DFT results

Nb2Fe3Ru (space group P6_3/mmc); r²SCAN; net moment: 0.00 μB per atom